rVV10 predicts that trigonal Si₂GeSn in P3m1, trigonal (-4.5% biaxial strain in the (0001) plane) (remark: doubtful: it relaxed to a cell whose proportions differ from the given one's by over 8%) has a density of states within about 0.2 eV of the Fermi level of 0.464 states/eV per atom, an energy relative to the unstrained cell of 26.03 meV/atom and a mean in-plane stress, positive in tension of 0.502 GPa.
r2SCAN gives orthorhombic Ir₂Co₃ in Immm, orthorhombic (-0.75% biaxial strain in the (001) plane) a density of states within about 0.2 eV of the Fermi level of 1.055 states/eV per atom, a spin polarisation near the Fermi level of -35.27 % and a largest spin moment on one atom of 1.980 μB.
PBEsol gives orthorhombic HfNb₂WN₄ in Pmm2, orthorhombic (+1.5% biaxial strain in the (001) plane, other dimensions held) a density of states within about 0.2 eV of the Fermi level of 0.208 states/eV per atom, an energy relative to the unstrained cell of 11.07 meV/atom and a mean in-plane stress, positive in tension of 11.21 GPa.
PBE predicts that trigonal MoPtSe₂Te₂ in P3m1, trigonal (remark: doubtful) has a density of states within about 0.2 eV of the Fermi level of 0.274 states/eV per atom.